Simulation summary

Ti6NbRh5 intermetallic (Immm) by DFT-r2SCAN => titanium 3d occupation number per atom 2.8, barycentre of the filled part of the Ti 3d band referenced to the Fermi energy -2.54 eV, niobium 4d occupation number per atom 4.7, barycentre of the filled part of the Nb 4d band referenced to the Fermi energy -1.88 eV, rhodium 4d occupation number per atom 8.3, barycentre of the filled part of the Rh 4d band referenced to the Fermi energy -3.59 eV
Sc2P3N7 (P-421m) by DFT-r2SCAN => me* in the ab plane 1.1 m_0, effective electron mass in the c direction 2.1 m_0
ScMg2In3 intermetallic (P-1) by DFT-r2SCAN => density of states at the Fermi energy 0.48 per eV per atom
strontium platinum indium silicide Sr2Pt3InSi4 (P-4m2) by DFT-r2SCAN => mean Bader charge on strontium atoms 1.38 e, mean Bader charge on platinum atoms -1.63 e, mean Bader charge on indium atoms 0.37 e, mean Bader charge on silicon atoms 0.44 e
Ba3NdRu2O9 (P63/m) by DFT-r2SCAN => barium 5p occupation number per atom 5.9, centre of gravity of the occupied Ba 5p states with respect to the top of the valence band -12.21 eV, neodymium 5d occupation number per atom 1.4, centre of gravity of the occupied Nd 5d states with respect to the top of the valence band -3.71 eV, ruthenium 4d occupation number per atom 5.7, centre of gravity of the occupied Ru 4d states with respect to the top of the valence band -4.30 eV
Rb (I4/mmm) by DFT-r2SCAN => Drude plasma frequency 3.82 eV, rms Fermi velocity ⟨v_F²⟩^(1/2) 7.87 ×10⁵ m/s, figure of merit ρ0λ 26.4 ×10⁻¹⁶ Ω m²; vs expt.: Rb (Im-3m): plasma energy 3.65 eV (from optical plasma edge, core polarisation neglected)
MgHf2Ga9 (P4/mmm) by DFT-r2SCAN => formation energy -0.24 eV per atom
TlPaGeO5 (C2/c) by r2SCAN + SOC => SOC-induced valence-band spin splitting 0.00 meV, linear-in-k valence-band spin-splitting parameter 0.00 eV Å, conduction band spin-splitting energy 0.00 meV, k-linear conduction-band spin-splitting coefficient 0.00 eV Å